DFT results

amorphous Ga-Zn mixed oxide with a molar Ga-to-Zn ratio of 2:1, Ga atom (with a share of the trapped electrons; neighbours O at 1.86, 1.87 and 2.05 Å; nearest metal Zn at 2.40 Å; 2.12 Å from the defect) at an O vacancy with one H 2.5 Å away (charge -1; as H on metal; the missing O was bonded to 2 Ga and 2 Zn; the metals nearest to the vacant site are Zn at 1.6 Å, Ga at 2.1 Å, Ga at 2.2 Å, Zn at 2.4 Å and Ga at 3.6 Å)
functional: r2SCAN
remark: such values missed their lab check; a learned potential made the glass; metals trap two of the electrons
⁷¹Ga quadrupole coupling C_Q (eQV_zz/h): 33.7 MHz
asymmetry parameter η of the electric field gradient tensor: 0.50

non-crystalline Ga₂O₃, Ga atom (with a share of the trapped electrons; neighbours O at 1.90, 1.94 and 2.01 Å; H at 2.07 Å; nearest metal Ga at 2.49 Å; 1.44 Å from the defect) at an O vacancy holding one H (charge -1; as H on metal; the missing O was bonded to 3 Ga; nearest metals Ga at 1.4 Å, Ga at 1.7 Å, Ga at 2.1 Å, Ga at 3.1 Å and Ga at 3.5 Å)
functional: r2SCAN
remark: such values missed their lab check; a learned potential made the glass; metals trap two of the electrons
⁷¹Ga quadrupole coupling C_Q (eQV_zz/h): -26.5 MHz
asymmetry parameter η of the electric field gradient tensor: 0.46

amorphous Ga-Zn oxide (Ga:Zn = 1:1), Ga atom (bonded to 4 O at 1.83 to 1.89 Å), defect-free, quenched sample 6
functional: r2SCAN with semicore states
remark: such values missed their lab check; a learned potential made the glass
⁷¹Ga quadrupole coupling C_Q (eQV_zz/h): 20.4 MHz

amorphous 3:2:1 indium-gallium-zinc oxide, Ga atom (bonded to 5 O; 3.15 Å from the defect) at interstitial H (charge +1; as a hydroxyl; nearest metals Ga at 2.4 Å, In at 2.6 Å, Ga at 2.7 Å, Ga at 3.1 Å and Ga at 3.2 Å)
functional: LAK on r2SCAN geometries
remark: such values missed their lab check; a learned potential made the glass; includes a lasting rearrangement of the glass; the sign means little, as η is near 1
⁷¹Ga quadrupole coupling C_Q (eQV_zz/h): -4.7 MHz

amorphous 1:4:1 indium-gallium-zinc oxide, Ga atom (bonded to 4 O; 3.79 Å from the defect) at an O vacancy holding two H (charge +2; as one H on metal and a hydroxyl; the missing O was bonded to 2 Ga and 1 Zn; nearest metals Ga at 1.9 Å, Ga at 2.2 Å, Zn at 2.6 Å, Ga at 3.0 Å and Ga at 3.6 Å)
functional: HSE06 on r2SCAN geometries
remark: such values missed their lab check; a learned potential made the glass
⁷¹Ga quadrupole coupling C_Q (eQV_zz/h): -20.2 MHz

amorphous In-Ga mixed oxide with a molar In-to-Ga ratio of 1:5, Ga atom (bonded to 4 O at 1.84 to 1.92 Å), defect-free, melt-quenched sample 5
functional: r2SCAN with semicore states
remark: such values missed their lab check; a learned potential made the glass
⁷¹Ga quadrupole coupling C_Q (eQV_zz/h): 21.7 MHz

amorphous In-Ga-Zn oxide (In:Ga:Zn = 2:3:1), Ga atom (bonded to 4 O and 1 H; to 4 O without the defect; 1.75 Å from the defect) at an O vacancy holding one H (charge +1; as H on metal; the missing O was bonded to 2 Ga and 1 Zn; nearest metals Ga at 1.7 Å, Zn at 2.2 Å, Ga at 2.2 Å, Zn at 2.8 Å and Ga at 3.2 Å)
functional: r2SCAN
remark: such values missed their lab check; a learned potential made the glass; includes a lasting rearrangement of the glass
⁷¹Ga quadrupole coupling C_Q (eQV_zz/h): -17.9 MHz
asymmetry parameter η of the electric field gradient tensor: 0.64

amorphous In-Ga mixed oxide with a molar In-to-Ga ratio of 1:2, Ga atom (bonded to 5 O; 2.85 Å from the defect) at an O vacancy holding two H (charge +2; as one H on metal and a hydroxyl; the missing O was bonded to 3 Ga; nearest metals Ga at 1.8 Å, Ga at 2.3 Å, Ga at 2.7 Å, Ga at 3.0 Å and Ga at 3.0 Å)
functional: HSE06 on r2SCAN geometries
remark: such values missed their lab check; a learned potential made the glass
⁷¹Ga quadrupole coupling C_Q (eQV_zz/h): -11.0 MHz

amorphous 1:3:2 indium-gallium-zinc oxide, Ga atom (bonded to 4 O; 3.78 Å from the defect) at interstitial H (charge -1; as H on metal; nearest metals In at 1.9 Å, Ga at 1.9 Å, Zn at 2.0 Å, Ga at 3.1 Å and Ga at 3.3 Å)
functional: r2SCAN
remark: such values missed their lab check; a learned potential made the glass; usually not the lowest form at this charge
⁷¹Ga quadrupole coupling C_Q (eQV_zz/h): -22.7 MHz
asymmetry parameter η of the electric field gradient tensor: 0.66